Relaxed structures from a DFT study of the gas-phase protolysis Ti(CH3CH(CH3)O)4 + HCl → Ti(CH3CH(CH3)O)3Cl + CH3CH(CH3)OH

They can include metastable forms and fragments. Learned potentials proposed many of the starting structures.

A free molecule (9 C, 1 Cl, 21 H, 3 O and 1 Ti atoms, singlet), relaxed in ωB97X-D3(BJ):
35
pbc="F F F"
Ti -0.36 0.618 -0.922
C -0.76 -2.808 0.172
H 0.289 -2.566 -0.065
H -0.898 -3.896 0.074
H -0.958 -2.525 1.217
C -1.693 -2.06 -0.772
H -2.741 -2.297 -0.515
C -1.446 -2.395 -2.238
H -1.628 -3.464 -2.429
H -2.112 -1.805 -2.885
H -0.402 -2.166 -2.51
O -1.544 -0.656 -0.573
C 2.868 -0.252 0.465
H 2.582 -1.296 0.664
H 3.938 -0.134 0.698
H 2.289 0.404 1.135
C 2.59 0.113 -0.988
H 3.162 -0.561 -1.65
C 2.945 1.559 -1.313
H 4.021 1.739 -1.165
H 2.384 2.245 -0.657
H 2.691 1.791 -2.358
O 1.214 -0.117 -1.281
C -2.378 2.333 1.308
H -2.414 3.14 0.561
H -2.874 1.443 0.885
H -2.94 2.653 2.199
C -0.934 2.007 1.669
H -0.451 2.906 2.092
C -0.817 0.856 2.661
H -1.326 1.105 3.606
H 0.24 0.64 2.882
H -1.281 -0.051 2.242
O -0.207 1.687 0.485
Cl -1.05 1.809 -2.697

The products' complex (12 C, 1 Cl, 29 H, 4 O and 1 Ti atoms, singlet), relaxed in ωB97X-D3(BJ):
47
pbc="F F F"
Ti -0.247 0.047 0.97
C 3.494 -1.469 1.892
H 2.983 -2.44 1.975
H 3.89 -1.371 0.869
H 4.34 -1.459 2.597
C 2.528 -0.33 2.196
H 2.125 -0.447 3.218
C 3.173 1.046 2.078
H 4.008 1.144 2.79
H 2.433 1.829 2.3
H 3.564 1.203 1.06
O 1.428 -0.413 1.306
C -1.293 -3.867 0.063
H -1.782 -3.941 1.047
H -0.825 -4.836 -0.17
H -2.068 -3.66 -0.693
C -0.254 -2.752 0.071
H 0.515 -2.975 0.833
C 0.434 -2.581 -1.28
H 0.938 -3.511 -1.585
H 1.19 -1.782 -1.225
H -0.306 -2.315 -2.052
O -0.896 -1.54 0.438
C 1.53 2.951 -0.992
H 1.788 3.104 0.066
H 0.701 3.631 -1.248
H 2.404 3.218 -1.608
C 1.117 1.504 -1.234
H 1.958 0.84 -0.957
C 0.729 1.237 -2.684
H -0.121 1.877 -2.974
H 0.431 0.186 -2.816
H 1.572 1.449 -3.361
O 0.016 1.192 -0.397
C -4.349 1.936 0.141
H -5.007 1.127 0.495
H -4.254 2.688 0.942
H -4.829 2.426 -0.72
C -2.99 1.383 -0.261
H -2.33 2.198 -0.601
C -3.074 0.32 -1.342
H -3.687 -0.528 -1
H -3.528 0.747 -2.249
H -2.072 -0.054 -1.593
O -2.365 0.772 0.894
Cl -0.555 0.88 3.124
H -2.459 1.334 1.676

The reactants' complex (12 C, 1 Cl, 29 H, 4 O and 1 Ti atoms, singlet), relaxed in ωB97X-D3(BJ):
47
pbc="F F F"
Ti -0.344 0.263 0.62
C 2.732 -0.239 1.901
H 2.456 -1.304 1.899
H 2.751 0.111 0.857
H 3.75 -0.146 2.311
C 1.741 0.579 2.724
H 1.746 0.21 3.766
C 2.068 2.068 2.722
H 3.066 2.251 3.151
H 1.325 2.625 3.313
H 2.055 2.456 1.691
O 0.418 0.386 2.237
C -1.262 -3.571 -0.548
H -1.882 -3.056 -1.297
H -1.826 -4.431 -0.156
H -0.355 -3.946 -1.048
C -0.89 -2.618 0.581
H -1.818 -2.254 1.062
C -0.003 -3.262 1.64
H -0.509 -4.127 2.097
H 0.234 -2.538 2.434
H 0.94 -3.608 1.187
O -0.218 -1.482 0.022
C 0.478 1.125 -2.994
H -0.622 1.153 -3.02
H 0.805 0.074 -2.985
H 0.857 1.603 -3.911
C 1.005 1.847 -1.76
H 0.647 2.893 -1.765
C 2.526 1.836 -1.678
H 2.895 0.799 -1.664
H 2.869 2.347 -0.765
H 2.962 2.352 -2.548
O 0.47 1.239 -0.596
C -3.353 -0.045 -1.147
H -2.457 -0.106 -1.786
H -3.522 -1.035 -0.697
H -4.218 0.198 -1.785
C -3.164 1.01 -0.062
H -4.067 1.035 0.575
C -2.925 2.403 -0.632
H -2.03 2.405 -1.275
H -3.787 2.733 -1.234
H -2.768 3.128 0.18
O -2.086 0.643 0.786
Cl 2.207 -2.154 -1.545
H 1.106 -1.853 -0.858
